At the GFN1-xTB (tight binding) level, SnSi5 (space group P3m1) (on the lattice of GeSi5) shows a K$_0$ of 100 GPa.
At the SevenNet-0 (machine-learned potential) level, WMoN$_2$ (space group Pmm2) shows a K$_0$ of 335 GPa.
At the PET-OMat-S (machine-learned potential) level, GaAlB$_2$N$_4$ (space group Pm) shows a K$_0$ of 234 GPa.
According to DFT-PBE, Au (space group Fm$\bar{3}$m) has a K$_0$ of 140 GPa. Experiment gives Au (Fm-3m) a bulk modulus of 167 GPa.
At the PET-OMat-S (machine-learned potential) level, Ag3Ni3Sn2 (space group Pmm2) shows a K$_0$ of 110 GPa.
At the CHGNet 0.3.0 (machine-learned potential) level, RuV$_3$O$_8$ (space group Cmmm) (remark: doubtful: it relaxed to a cell whose proportions differ from the given one's by over 8%) shows a K$_0$ of 185 GPa.
At the PET-OMat-S (machine-learned potential) level, GdFeGa$_2$ (space group Cmmm) shows a K$_0$ of 73 GPa.
At the Stillinger-Weber (force field) level, Cd5HgS3Se3 (space group P3m1) shows a K$_0$ of 57 GPa.
According to MACE-MPA-0 (machine-learned potential), Lu$_2$CaS$_4$ (space group Fd$\bar{3}$m) has a K$_0$ of 60 GPa.
According to Tersoff (force field), SiGe (space group Imm2) has a K$_0$ of 86 GPa.
At the SevenNet-l3i5+D3(BJ) (machine-learned potential) level, In2SeS (space group R3m) shows a K$_0$ of 34 GPa.
According to MACE-MPA-0 (machine-learned potential), YScInN3 (space group I4mm) has a K$_0$ of 145 GPa.
At the DFT-PBE level, GaSc$_2$N$_3$ (space group P3m1) shows a K$_0$ of 138 GPa.
According to MACE-MPA-0 (machine-learned potential), wurtzite HgTe (space group P63mc) (started as wurtzite) has a K$_0$ of 35 GPa. In the lab, HgTe (F-43m) shows a bulk modulus of 47.59 GPa.
At the PET-OMat-S (machine-learned potential) level, Cd$_6$S$_3$Se$_2$Te (space group Cm) shows a K$_0$ of 46 GPa.
At the MACE-MPA-0 (machine-learned potential) level, ScTaO4 (space group P21) shows a K$_0$ of 203 GPa.
According to DFT-PBE, Ag (space group Fm$\bar{3}$m) has a K$_0$ of 93 GPa. Experimentally, it has a bulk modulus of 100.7 GPa (300 K).
At the MACE-MPA-0 (machine-learned potential) level, Si$_2$N$_2$O (space group Imm2) shows a K$_0$ of 181 GPa.
At the DFT-PBE level, Al3AsSb2 (space group P3m1) shows a K$_0$ of 54 GPa.
At the PET-OMat-S (machine-learned potential) level, HfWVC$_2$ (space group R3m) shows a K$_0$ of 233 GPa.
According to DFT-PBEsol, zinc-blende CdSe (space group F-43m) has a K$_0$ of 52 GPa. Measurements on CdSe (P63mc) find a bulk modulus of 55 GPa.
At the DFT-PBEsol level, 3C-SiC (space group F$\bar{4}$3m) shows a K$_0$ of 223 GPa. In experiments on it, the bulk modulus is 227 GPa (3C, Raman).
According to DFT-PBE, wurtzite InAs (space group P63mc) (on the lattice of InP) has a K$_0$ of 80 GPa. Experimentally, unstrained InAs (F-43m) has a bulk modulus of 58 GPa (300 K).
At the DFT (LDA) level, In2PSb (space group P3m1) shows a K$_0$ of 55 GPa.
According to PET-OMat-S (machine-learned potential), AgNiCu2Al4 (space group Pmmm) has a K$_0$ of 118 GPa.
At the PET-OMAD-S (machine-learned potential) level, Re$_2$MoO$_9$ (space group Cmmm) shows a K$_0$ of 181 GPa.
According to RPBE, zincblende ZrC has a K$_0$ of 143 GPa. As measured, ZrC (NaCl type (B1), Fm-3m) has a bulk modulus of 214.2 GPa (298 K, sample density 6.118 g/cm3).
At the DFT-PBE level, fcc Pt (remark: doubtful) shows a K$_0$ of 246 GPa. When it is measured, the bulk modulus is 278.3 GPa (300 K).
At the DFT-PBEsol level, YGaO3 (space group R32) shows a K$_0$ of 173 GPa.
According to PET-MAD-S 1.6 (machine-learned potential), Hf$_4$RuN$_5$ (space group I4/mmm) has a K$_0$ of 229 GPa.
According to PET-OMat-S (machine-learned potential), NiCoB2 (space group Pmn21) has a K$_0$ of 276 GPa.
According to RPBE, B2 ScPt (space group Pm-3m) has a K$_0$ of 128 GPa.